Computed values

r2SCAN gives elemental silicon (Si) (No. 12) a shear modulus of 62 GPa and a Young's modulus of 150 GPa. Experiment gives Si (Fd-3m) a Young's modulus of 161 GPa (polycrystal). Experiment gives Si (phase not stated) a shear modulus of 66.5 GPa (isotropic average).
B3LYP gives ordered Sn0.5Ge0.5O2 (No. 65) an energy of formation of -1.60 eV per atom.
r2SCAN predicts that Zn2MnTe3 (Cmc21) has a density of 5.32 g/cm³, an energy above competing phases of 17 meV/atom and a cohesive energy of 2.72 eV/atom.
HSE06 predicts that CaBePH (No. 156) has a computed least direct gap of 3.06 eV, a density of 2.49 g/cm³ and an energy above competing phases of -92 meV/atom.
r2SCAN predicts that PbGeO4(100) surface (No. 88) (remark: perhaps lowered by a distortion) has a surface energy of 0.94 J/m².
r2SCAN predicts that NiCu8Ge3 (P63) has a net moment of 0.00 μB per atom.
r2SCAN+rVV10 gives LiNdS2(0001) surface (No. 166) (remark: 4f levels left out) an ionization potential of 5.14 eV.
r2SCAN+rVV10 predicts that Cd3S2Cl2 (No. 166) has a net moment of 0.00 μB per atom.
r2SCAN predicts that hexagonal calcium monoaluminate(11-20) surface has a surface energy of 1.57 J/m².
r2SCAN gives BaZrP2 (No. 166) an energy of formation of -1.36 eV per atom.
r2SCAN+rVV10 predicts that the (10-12) surface of Cs3Bi5O9 (P31m) (remark: perhaps lowered by a distortion) has a surface energy of 0.27 J/m².
the study of adsorption in the RPA (on RPBE's orbitals and structures) gives CuAu-type NbIr(101) surface (sites: 2) an energy of CO on one atom less that at its best other site, in the RPA of -0.05 eV.
PBEsol predicts that Cs2MgS3 (No. 2) has a volume of 31.8 Å³ per atom.
r2SCAN+rVV10 predicts that CoTe3 (P21/c) has a largest atomic moment of 0.64 μB, a magnetisation of 0.05 T, a size of the spin polarisation at Fermi level of 38 % and a lead of parallel spins over the best other order of 7 meV per magnetic atom.
HSE06 predicts that LiSrYbAlSbSe2 (No. 194) has a computed band gap of 1.40 eV.
r2SCAN gives Mg3MoO6 (No. 148) an electron self-trapping energy of 0.70 eV, a depth of the self-trapped electron's level of 1.64 eV and a self-trapping energy of an electron on a metal or metalloid of 0.70 eV.
r2SCAN gives MnNiSn(112) surface (No. 63) a work function of 4.35 eV.
r2SCAN+D4 predicts that HfSiTe (P4/ncc) has a density of 7.77 g/cm³, an energy above competing phases of 16 meV/atom and a states at Fermi level of 0.22 per eV per atom. Experiment gives HfSiTe (P4/nmm) a density of 8.47 g/cm³ (calculated from lattice parameters).
r2SCAN gives K4Li2Ba3Mg3H18 (No. 164) an electronic permittivity by r2SCAN of 3.49.
PBEsol predicts that the (110) surface of Nb4Ge3 (I-43d) has a work function of 3.76 eV.
r2SCAN gives Cu6IrO8 (No. 2) a volume of 10.8 Å³ per atom.
r2SCAN+rVV10 gives Hg10GeTcSe4S8 (No. 1) a largest atomic moment of 2.96 μB, a magnetisation of 0.00 T and a lead of parallel spins over the best other order of -23 meV per magnetic atom.
r2SCAN+rVV10 gives ZrSeS (P3m1) an energy of formation of -1.69 eV per atom.
r2SCAN predicts that Sr5O4Te (No. 65) has a density of 4.66 g/cm³ and a cohesive energy of 4.99 eV/atom.
r2SCAN+rVV10 predicts that Cs3Y6Sb2AsTe6 (No. 162) has an energy of formation of -1.61 eV per atom.
r2SCAN (on a learned potential's structures, which DFT didn't relax again where its forces were small, with any size correction from that potential's own relaxations) predicts that NdPaO4 (P4/mmm) has a migration barrier for interstitial Cu along the easiest path of 2.16 eV.
r2SCAN predicts that Li2TiN2 (No. 51) has a shear modulus of 65 GPa and a Young's modulus of 163 GPa.
r2SCAN+rVV10 predicts that Na3Ba4AgTe3SeF4 (No. 8) has an energy of formation of -2.47 eV per atom.
HSE06 predicts that V10Si3O16 (No. 166) has a computed band gap of 2.89 eV.
HSE06 gives CaZnAl2GeTe3 (No. 4) a computed least direct gap of 1.53 eV, a density of 4.15 g/cm³ and an energy above competing phases of 116 meV/atom.
r2SCAN+rVV10 gives Zn3In3GaAs4Te3 (R3) an energy of formation of -0.41 eV per atom.
PBEsol predicts that RaRhAl4(001) surface (No. 51) has a surface energy of 0.64 J/m².